{"formula": "CsAg2AlF6", "sg": "R-3", "xc": "r2SCAN", "m_e* in the ab plane [m0]": 0.53, "electron m* (∥ c) [m0]": 0.55}
{"formula": "Tm2NpN4", "sg": "Pbam", "xc": "r2SCAN", "electron m* (∥ c) [m0]": 0.88, "m_e* along a [m0]": 0.92, "electron mass parallel to the b-axis [m0]": 9.9}
{"formula": "SrMn(BO3)2", "sg": "R-3", "xc": "r²SCAN+U", "m_e* in the ab plane [m0]": 3.9}
{"formula": "BiHP4O12", "sg": "P-1", "xc": "r2SCAN", "effective electron mass at 13° to the [1−11] direction [m0]": 1.4, "effective electron mass at 24° to the [110] direction [m0]": 2.0, "effective electron mass at 13° to the [1−1−1] direction [m0]": 5.9}
{"formula": "Li2IBr·2H2O", "sg": "Pmm2", "xc": "r²SCAN+rVV10", "electron m* (∥ c) [m0]": 0.34, "electron mass parallel to the b-axis [m0]": 0.37, "m_e* along a [m0]": 0.49}
{"formula": "ordered LiMg0.5Zn0.5Cl3", "sg": "R3", "xc": "r2SCAN", "m_e* in the ab plane [m0]": 0.68, "electron m* (∥ c) [m0]": 0.57}
{"formula": "strontium hexaaluminate (SrAl12O19)", "xc": "r2SCAN", "m_e* in the ab plane [m0]": 0.42, "electron m* (∥ c) [m0]": 0.55}
{"formula": "AuGeP", "sg": "R3m", "xc": "r2SCAN", "m_e* in the ab plane [m0]": 0.19, "electron m* (∥ c) [m0]": 0.17}
{"formula": "Cs2MnP2Se6", "sg": "P21/c", "xc": "r²SCAN+rVV10", "conduction-band effective mass at 14° from the a axis [m0]": 1.0, "electron mass parallel to the b-axis [m0]": 3.4, "electron effective mass at 14° from the normal to the ab plane [m0]": 9.1}
{"formula": "C7H16AgB11N4", "sg": "P-1", "xc": "r²SCAN+rVV10", "effective electron mass at 2° to the [10−1] direction [m0]": 3.8, "effective electron mass at 8° to the [101] direction [m0]": 12}
{"formula": "RbLiMo3O10", "sg": "Pnma", "xc": "r2SCAN", "electron mass parallel to the b-axis [m0]": 0.84}
{"formula": "Na3La3PaS8", "sg": "R-3m", "xc": "r²SCAN+rVV10", "m_e* in the ab plane [m0]": 1.3, "electron m* (∥ c) [m0]": 1.0}
{"formula": "Cs4As2O5", "sg": "Cm", "xc": "r²SCAN+rVV10", "effective electron mass at 5° to the [101] direction [m0]": 0.40, "electron mass parallel to the b-axis [m0]": 1.5, "effective electron mass at 11° to the [10−1] direction [m0]": 1.6}
{"formula": "ErCrO4(OH)", "sg": "P21/c", "xc": "r2SCAN", "conduction-band effective mass at 12° from the a axis [m0]": 8.3, "electron mass parallel to the b-axis [m0]": 14, "electron effective mass at 12° from the normal to the ab plane [m0]": 24}
{"formula": "AcMgGeBr", "sg": "R-3m", "xc": "r²SCAN+rVV10", "m_e* in the ab plane [m0]": 0.51, "electron m* (∥ c) [m0]": 0.70}
{"formula": "C12H22CaO14 (calcium gluconate)", "sg": "C2", "xc": "r²SCAN+rVV10", "electron mass parallel to the b-axis [m0]": 3.4, "electron effective mass along a direction 4° from [001] [m0]": 5.0, "electron effective mass at 4° from the normal to the bc plane [m0]": 27}
{"formula": "double perovskite La2MnCrO6", "xc": "r²SCAN+U", "out-of-plane (⊥ ab) electron effective mass m* [m0]": 0.84, "m_e* along a [m0]": 1.5, "electron mass parallel to the b-axis [m0]": 1.5}
{"formula": "Rb2ThBr4F2", "sg": "C2/m", "xc": "r²SCAN+rVV10", "electron mass parallel to the b-axis [m0]": 1.4, "effective electron mass at 16° to the [10−1] direction [m0]": 1.8, "effective electron mass at 22° to the [101] direction [m0]": 13}
{"formula": "PbNpBO6", "sg": "C2", "xc": "r2SCAN", "conduction-band effective mass at 2° from the a axis [m0]": 24}
{"formula": "C2H6N3O4PS", "sg": "Cc", "xc": "r²SCAN+rVV10", "effective electron mass at 25° to the [101] direction [m0]": 2.0, "effective electron mass at 4° to the [10−1] direction [m0]": 7.3}
{"formula": "La4PN2Te2", "sg": "C2/m", "xc": "r²SCAN+rVV10", "electron m* (∥ c) [m0]": 3.2, "electron mass parallel to the b-axis [m0]": 7.7, "electron effective mass perpendicular to the bc plane [m0]": 15}
{"formula": "SrZr(AsO4)2", "sg": "C2/m", "xc": "r2SCAN", "electron mass parallel to the b-axis [m0]": 0.58, "m_e* along a [m0]": 1.1, "out-of-plane (⊥ ab) electron effective mass m* [m0]": 19}
{"formula": "Ca3EuZr4O12", "sg": "Pm", "xc": "r2SCAN", "effective electron mass at 7° to the [10−1] direction [m0]": 0.81, "electron mass parallel to the b-axis [m0]": 0.83, "effective electron mass at 9° to the [101] direction [m0]": 1.7}
{"formula": "C10H10N2S6Zn", "sg": "C2/c", "xc": "r²SCAN+rVV10", "electron mass parallel to the b-axis [m0]": 1.6, "electron effective mass at 18° from the normal to the ab plane [m0]": 2.3, "conduction-band effective mass at 18° from the a axis [m0]": 3.0}
{"formula": "MnHfSnO6", "sg": "P42nm", "xc": "r²SCAN+U", "m_e* in the ab plane [m0]": 0.87, "electron m* (∥ c) [m0]": 4.4}
{"formula": "Ga3PSe3", "sg": "Pmn21", "xc": "r2SCAN", "m_e* along a [m0]": 0.15, "electron m* (∥ c) [m0]": 0.19, "electron mass parallel to the b-axis [m0]": 0.25}
{"formula": "CuNb2O6", "sg": "P-1", "xc": "r2SCAN", "electron effective mass at 8° from the b axis [m0]": 2.6, "electron effective mass at 9° from the normal to the bc plane [m0]": 28}
{"formula": "C15H14N2OS", "sg": "P-1", "xc": "r²SCAN+rVV10", "effective electron mass at 3° to the [1−10] direction [m0]": 1.5, "electron effective mass along a direction 10° from [001] [m0]": 9.3, "effective electron mass at 20° to the [110] direction [m0]": 21}
{"formula": "C17H18OS2", "sg": "Iba2", "xc": "r²SCAN+rVV10", "m_e* along a [m0]": 1.9, "electron m* (∥ c) [m0]": 2.0, "electron mass parallel to the b-axis [m0]": 12}
{"formula": "Ag4PdF7", "sg": "P1", "xc": "r2SCAN", "effective electron mass at 11° to the [110] direction [m0]": 2.4, "electron effective mass at 12° from the normal to the ab plane [m0]": 3.9, "effective electron mass at 24° to the [1−10] direction [m0]": 18}
{"formula": "RbCaNbS4", "sg": "P21/m", "xc": "r²SCAN+rVV10", "electron mass parallel to the b-axis [m0]": 0.73, "effective electron mass at 9° to the [10−1] direction [m0]": 2.1, "effective electron mass at 8° to the [101] direction [m0]": 4.0}
{"formula": "LiAg2(BF4)F2", "sg": "P1", "xc": "r2SCAN", "effective electron mass at 6° to the [1−10] direction [m0]": 0.63, "effective electron mass at 25° to the [11−1] direction [m0]": 0.87, "electron effective mass along a direction 12° from [001] [m0]": 1.0}